## Y at the Σ13 (431) symmetric tilt grain boundary about [-111] in bcc Mo, one impurity atom per 1.01 nm²
RPBE results
remark: only its sign in r2SCAN was checked against measurements
Rice-Wang embrittlement energy per solute atom, signed negative for embrittlers and positive for cohesion enhancers, solute at its lowest-energy site on either fracture surface: -1.37 eV